When InSiO3 in P-31m is calculated with DFT (r2SCAN), the CBM effective mass is 0.35 m_0.